Simulation summary

compound  symmetry  case  theory  remark  result
CoSi  P213  free-standing 1.75 nm thick (100) film, 32 atomic layers, both faces Co/Si-terminated and cut 1.32 Å above the next Co/Si layer  r2SCAN  magnetic here, unlike the bulk, perhaps spuriously; functionals differ widely on its moments  highest atom-resolved magnetic moment 1.28 μ_B; lowest site magnetic moment (largest moment taken as positive) -0.10 μ_B; sum of local magnetic moments per 32-atom cell 5.36 μ_B
tetragonal MoSi$_2$  I4/mmm, No. 139  free-standing 0.46 nm diameter [100] nanowire, Mo$_2$Si$_2$ per period, 4 atoms in total  r2SCAN  magnetic here, unlike the bulk, perhaps spuriously; functionals differ widely on its moments; another spin state competes  highest atom-resolved magnetic moment 0.56 μ_B; lowest site magnetic moment (largest moment taken as positive) 0.04 μ_B; sum of local magnetic moments per 4-atom cell 1.20 μ_B
cubic Co  Fm$\bar{3}$m, No. 225  free-standing 1.2 nm thick (111) film, thickness of 6 atomic planes  r2SCAN on rescaled PBEsol geometries  -  highest atom-resolved magnetic moment 1.91 μ_B; lowest site magnetic moment (largest moment taken as positive) 1.88 μ_B; sum of local magnetic moments per 6-atom cell 11.34 μ_B
cubic Ir  Fm$\bar{3}$m, No. 225  free-standing 0.45 nm diameter [110] nanowire, 3 atoms per unit cell  r2SCAN  the relaxation wasn't fully converged; magnetic here, unlike the bulk, perhaps spuriously; functionals differ widely on its moments; a lower magnetic state may have been missed  highest atom-resolved magnetic moment 0.78 μ_B; lowest site magnetic moment (largest moment taken as positive) 0.42 μ_B; sum of local magnetic moments per 3-atom cell 1.62 μ_B